DFT results

AgInSn (R3m) was studied in DFT-r2SCAN, where its calculated electronic band gap equals 0.0 eV.

La5Y3Sb8 (R-3m) was studied in vdW-DF3-opt1, where its calculated electronic band gap equals 0.0 eV.

C$_{17}$H$_{13}$F$_3$O$_5$S (P$\bar{1}$) (under 1 GPa) was studied in DFT (LDA), where its calculated electronic band gap equals 1.5 eV.

Within DD-RSH-CAM, Lu$_2$SSe$_2$ (C2/m) (chemically ordered, Immm) is found to have a calculated electronic band gap of 2.1 eV.

Within HSE06+D3(BJ), C$_3$H$_6$N$_8$ (P$\bar{1}$) is found to have a calculated electronic band gap of 5.3 eV.

ordered Ta$_{0.75}$Nb$_{0.25}$FeCoGa (P$\bar{4}$3m) (-1.5% (111) biaxial strain) was studied in DFT-PBEsol, where its calculated electronic band gap equals 0.0 eV.

Within DFT-PBEsol, KCuH$_3$ (I4/mmm) (in the unit cell of KAuH$_3$) is found to have a calculated electronic band gap of 1.1 eV.

Sc$_2$CoAl$_4$Ge$_2$ (I4/mmm) (-2.4% (100) biaxial strain) was studied in DFT-HSE06, where its calculated electronic band gap equals 0.0 eV.

Within DFT-HSE06, ordered Hg$_{0.2}$Cd$_{0.8}$Se$_{0.2}$Te$_{0.8}$ (Cm) (under 4.5 GPa) is found to have a calculated electronic band gap of 1.3 eV.

La$_2$NiO$_4$ (I4/mmm) was studied in vdW-DF-cx (remark: not the ground state), where its calculated electronic band gap equals 0.0 eV. Experiment gives it a band gap of 4.0 eV (K2NiF4 type).

NaAgMnTe$_2$ (Cm) (under 1.5 GPa) was studied in DFT (LDA), where its calculated electronic band gap equals 0.6 eV.

Zr$_2$WC$_2$ (P4/mbm) was studied in HSE12s, where its calculated electronic band gap equals 0.0 eV.

Cs$_2$LiCrH$_6$ (P$\bar{3}$m1) was studied in DFT-HSE06, where its calculated electronic band gap equals 4.8 eV.

alpha-carbon tetrafluoride (under 2 GPa) was studied in DD-r²SCANH, where its calculated electronic band gap equals 17.3 eV.

cesium hexafluoroosmate(V) (CsOsF$_6$) (R$\bar{3}$m) (-0.5% axial strain in the [1$\bar{1}$00] direction) was studied in DFT-HSE06, where its calculated electronic band gap equals 3.6 eV.

Within DFT-HSE06, CaTiAs$_2$O$_8$ (C2/m) is found to have a calculated electronic band gap of 3.9 eV.

Within HSE06@PBE, Cs3AuGe4 (Pmmn) (-1% uniaxial strain along [010]) is found to have a calculated electronic band gap of 1.3 eV.

Within SCAN, B5NPSb3 (Cm) is found to have a calculated electronic band gap of 0.0 eV.

TaTi$_4$S$_6$Se$_4$ (P3m1) (in the unit cell of TaSn$_4$S$_6$Se$_4$) was studied in r²SCAN+rVV10, where its calculated electronic band gap equals 0.0 eV.

Within rSCAN, Sc$_4$In$_3$N$_7$ (I4/mmm) (-1% (001) biaxial strain) is found to have a calculated electronic band gap of 0.8 eV.

Within BLYP, V$_2$MoFe (Fm$\bar{3}$m) is found to have a calculated electronic band gap of 0.0 eV.

Within CAM-B3LYP, Sc2SO5 (P1) (at 5 GPa) is found to have a calculated electronic band gap of 8.3 eV.

SiSSe (P2$_1$/c) (+2% axial strain in the [001] direction) was studied in HSE06+D3, where its calculated electronic band gap equals 3.8 eV.

Zr$_3$NbAl$_2$C$_2$ (P3m1) was studied in TPSS, where its calculated electronic band gap equals 0.0 eV.